SnGeH, nanosheet; GGA-PBEsol (remark: doubtful); work function: 4.72 eV
vulcanite CuTe, nanosheet, N = 4 layers; DFT-LDA; work function: 4.80 eV
ordered W₀.₅Mo₀.₅Te₂ (Pmn2₁, #31), nanosheet, 1-layer slab; GGA-PBE; work function: 4.37 eV
TiPdSi₂ (Pmn2₁, #31), (100) slab, 5.9 Å slab; GGA-PBEsol; work function: 4.61 eV
TaMoS₄ (Pm, #6), nanosheet, N = 2 layers; GGA-PBE; work function: 5.98 eV
hexagonal close-packed Tc, (0001) slab, 13.2 Å slab; GGA-PBE; work function: 4.64 eV; vs experiment: Tc (P63/mmc): work function = 4.58 eV (polycrystal)
SrMn₂P₂ (P-3m1, #164), (11-20) slab, 3.8 Å slab; GGA-PBEsol; work function: 3.40 eV
FeRh2Sb (I4/mmm), (100) surface, 4.0 Å film; GGA-PBE; work function: 4.51 eV
ScTaRu₂ (Fm-3m, #225), (110) slab, 11.1 Å slab; r2SCAN+SOC; work function: 4.32 eV
MnP-type NiGe, (110) slab, 8.7 Å slab; r²SCAN; work function: 4.56 eV
RuCoSi4 (C2/m), (110) surface, 10.7 Å film; r²SCAN; work function: 4.80 eV
B₂NP (R3m, #160), (11-20) slab, 4.3 Å slab; GGA-PBE; work function: 5.52 eV